First-principles data

## CH$_{3}$CH$_{2}$CH$_{2}$CH(ads) on RuAl(100) with Al termination
RPBE//rev-vdW-DF2 results
remark: the same calculation in rev-vdW-DF2 missed its lab check
E$_{f}$ (vs. CH$_{4}$(g), H$_{2}$(g)): 3.86 eV

## cyclic adsorbate cyclo[CCHCH(O)CHCH] on an Ir(211) slab
optB88-vdW//rev-vdW-DF2 results
remark: the same calculation in rev-vdW-DF2 missed its lab check
formation energy w.r.t. H$_{2}$O(g) + CH$_{4}$(g) + H$_{2}$(g): 5.07 eV

## F at an interstitial site in amorphous In-Ga-Zn oxide (In:Ga:Zn = 1:1:4 at. ratio), at a site where it rests at charge -1 as a fluoride ion, with F bonded to Zn at 2.04 Å, Zn at 2.26 Å, Zn at 2.43 Å, In at 2.50 Å, Fermi level at the conduction band minimum, against ½F2
DFT (r2SCAN) results
remark: a learned potential made the glass; not checked against measurements; one site in one model
formation energy at charge -1: -3.36 eV

## self-trapped-hole peroxide center with net charge +2 in amorphous Ga-Zn mixed oxide ([Ga]:[Zn] = 1:5), on atoms within a few Å of an O site at the top of the valence band, originally bonded to Zn at 1.91 Å, Zn at 1.92 Å, Zn at 2.06 Å, Zn at 2.08 Å, Fermi level at the conduction band minimum, against the perfect film
HISS results
remark: a learned potential made the glass; not checked against measurements, and a related check on crystals missed; one site in one model
formation energy at charge +2: 5.18 eV

## interstitial O in amorphous In-Ga-Zn oxide (In:Ga:Zn = 10:1:1), at a site where it rests at charge 0 as a peroxide ion, with O bonded to Ga at 1.86 Å, In at 2.40 Å, and O bonded to Zn at 2.19 Å, In at 2.20 Å, In at 2.22 Å, Fermi level at the conduction band minimum, against ½O2
hybrid DFT (HSE06) results
remark: a learned potential made the glass; not checked against measurements, and a related check on crystals missed; a single hole may be bound too weakly; one site in one model
formation energy at charge -1: -0.07 eV

## CHOH(ads) on NiSi$_{2}$(111) with Si termination
optB88-vdW//rev-vdW-DF2 results
remark: the same calculation in rev-vdW-DF2 missed its lab check
formation energy w.r.t. CH$_{4}$(g) + H$_{2}$O(g) + H$_{2}$(g): 1.89 eV

## N on O's site in amorphous InGaZnO4 of low density (5.53 g/cm³), at an O site originally bonded to Zn at 1.96 Å, In at 2.05 Å, In at 2.07 Å, Fermi level at the conduction band minimum, against ½N2 and ½O2
hybrid DFT (HSE06) results
remark: a learned potential made the glass; not checked against measurements, and a related check on crystals missed; one site in one model
formation energy at charge -1: 3.78 eV

## AlCl4 surface species on an Al3Ti(110) slab with aluminum termination
optB88-vdW//rev-vdW-DF2 results
remark: the same calculation in rev-vdW-DF2 missed its lab check; some starts fell apart, so it may be short-lived
formation energy referenced to solid Al and gas-phase HCl and H$_{2}$: -6.49 eV

## Cu(CF3C(O)CC(CF3)O)(vtms) adsorbed on Cu(111), vtms: vinyltrimethylsilane, SiC5H12
optB88-vdW//rev-vdW-DF2 results
remark: the same calculation in rev-vdW-DF2 missed its lab check; some starts fell apart, so it may be short-lived
formation energy (against Cu(s), CH4(g), SiH4(g), H2O(g), HF(g) and H2(g)): 11.74 eV

## NiH(tmeda)Cl adsorbed on Al/Ni-terminated NiAl(110), tmeda: tetramethylethylenediamine
RPBE//rev-vdW-DF2 results
remark: the same calculation in rev-vdW-DF2 missed its lab check
formation energy (reference states: Ni(s), CH$_{4}$(g), NH$_{3}$(g), HCl(g), H$_{2}$(g)): 6.36 eV

## nitrogen substituting for oxygen in amorphous indium gallium zinc oxide (In:Ga:Zn = 5:1:3), averaged over sites, Fermi level at E$_{C}$, chemical potentials from ½N$_{2}$ and ½O$_{2}$
DD-PBE0 results
remark: a learned potential made the glass; not checked against measurements, and a related check on crystals missed
formation energy at charge +1: 5.58 eV
formation energy at charge -1: 3.88 eV

## CH$_{3}$C(CH$_{3}$)N adsorbate on the N/Ti-terminated TiN(100) facet
RPBE//rev-vdW-DF2 results
remark: the same calculation in rev-vdW-DF2 missed its lab check
formation energy w.r.t. CH$_{4}$(g) + NH$_{3}$(g) + H$_{2}$(g): 3.39 eV

## fluorine substituting for oxygen in amorphous indium gallium zinc oxide (In:Ga:Zn = 5:1:6), oxygen position formerly bound to gallium (1.84 Å) and indium (2.06, 2.16 Å), electron chemical potential at the CBM, atomic references ½F$_{2}$ and ½O$_{2}$
HISS results
remark: a learned potential made the glass; not checked against measurements; one site in one model; includes a lasting rearrangement of the glass
formation energy at charge +1: -0.41 eV
formation energy at charge -1: 0.82 eV

## interstitial O in amorphous Ga2O3, at a site where it rests at charge 0 as a peroxide ion, with O bonded to Ga at 1.97 Å, Ga at 1.98 Å, and O bonded to Ga at 1.94 Å, Ga at 1.95 Å, Fermi level at the conduction band minimum, against ½O2
DFT (r2SCAN) results
remark: a learned potential made the glass; not checked against measurements, and a related check on crystals missed; a single hole may be bound too weakly; one site in one model
formation energy at charge -1: -0.52 eV

## Ni(CO) adsorbed on Ni/Si-terminated NiSi(111)
RPBE//rev-vdW-DF2 results
remark: the same calculation in rev-vdW-DF2 missed its lab check
E$_{form}$ using solid Ni and CH$_{4}$, H$_{2}$O and H$_{2}$ gases as references: 0.61 eV

## interstitial oxygen in amorphous indium gallium oxide (In:Ga = 1:2), site-averaged, E$_{F}$ at the CBM, relative to ½O$_{2}$
HSE06 (relaxed in HSE06) results
remark: a learned potential made the glass; not checked against measurements, and a related check on crystals missed
formation energy at charge 0: 1.03 eV
formation energy at charge -1: 0.18 eV
formation energy at charge -2: -1.45 eV